At the r²SCAN, of the electrons alone, at long wavelengths level, Cu6SnWSe8 (F-43m) shows a refractive index of 3.041 and a birefringence δ of 0.000. At the r²SCAN, of the electrons alone, at long wavelengths level, rhombohedral sodium hexafluoroarsenate (No. 148) shows a refractive index of 1.358 and a birefringence δ of 0.002.